First-principles data

SiGeN2O (space group P1) by r2SCAN meta-GGA (remark: without LO-TO splitting) -> maximum zone-center phonon frequency (no LO-TO splitting) 963 1/cm